## Bi1 O6 Ru2 (space group #162)
r2SCAN meta-GGA results
electron occupation of the 2p subshell per oxygen atom: 4.9
DOS-weighted average of E − E_VBM over occupied O 2p states: -4.29 eV

## BaU2N4 (space group Fd-3m)
r2SCAN meta-GGA results
electron occupation of the 2p subshell per nitrogen atom: 3.8
DOS-weighted average of E − E_VBM over occupied N 2p states: -2.83 eV

## C2H6MnO6P2 (space group #2)
r2SCAN+rVV10 results
electron occupation of the 3d subshell per manganese atom: 5.2
DOS-weighted average of E − E_VBM over occupied Mn 3d states: -1.67 eV
electron occupation of the 1s subshell per hydrogen atom: 0.5
DOS-weighted average of E − E_VBM over occupied H 1s states: -6.74 eV
electron occupation of the 2p subshell per carbon atom: 3.2
DOS-weighted average of E − E_VBM over occupied C 2p states: -5.86 eV

## Ba1 Mg2 O7 Zr2 (space group #139)
r2SCAN meta-GGA results
electron occupation of the 5p subshell per barium atom: 5.9
DOS-weighted average of E − E_VBM over occupied Ba 5p states: -11.18 eV
electron occupation of the 4d subshell per zirconium atom: 1.8
DOS-weighted average of E − E_VBM over occupied Zr 4d states: -3.23 eV
electron occupation of the 2p subshell per oxygen atom: 5.2
DOS-weighted average of E − E_VBM over occupied O 2p states: -2.20 eV